Simulation summary

formula & symmetry & system & method & remark & result \\
\hline
zinc-blende AlAs & F-43m & Sb on Al's site, neutral & r2SCAN + T-matrix and Boltzmann transport & this method missed its lab check & lattice thermal conductivity at 300 K for a defect concentration of 1 × 10¹⁷ cm⁻³ 99.3 W m-1 K-1; kL (300 K, defect conc. 1e18 cm⁻³) 91.6 W m-1 K-1; lattice thermal conductivity κl (300 K, 1e19 defects/cm³) 62.0 W m-1 K-1; lattice thermal conductivity at 300 K for a defect concentration of 1 × 10²⁰ cm⁻³ 23.3 W m-1 K-1; kL (300 K, defect conc. 1e21 cm⁻³) 6.53 W m-1 K-1 \\
gas-phase addition MoO2(acac)2 + H2 → Mo(acac)2(OH)2 & - & acac: acetylacetonate & ωB97M-V//ωB97X-D3(BJ) & not checked against measurements & enthalpic barrier at 298 K from infinitely separated reactants along the singlet reaction path 184.0 kJ mol⁻¹ \\
hafnon (HfSiO4) & - & La-for-Hf substitution, charge -1, atom: O with 1 Si at 1.60 Å, 1 Hf at 2.14 Å and 1 La at 2.31 Å, 2.3 Å from the defect & r2SCAN ΔSCF & such values missed their lab check & O 1s core-electron binding energy shift (ΔCEBE) relative to the pristine lattice -0.72 eV; O 1s BE shift due to initial-state effects, relative to the perfect lattice -0.79 eV; final-state relaxation contribution to the O 1s BE shift from the perfect-lattice value 0.07 eV \\
β-Si3N4 & - & defect pair of a P-for-Si substitution and a C-for-Si substitution, charge +1, Cs symmetry, local vibrational mode: the highest of 5, mainly a stretch of N-C & PBEsol at r2SCAN's lattice & - & harmonic frequency 1279 cm^-1 \\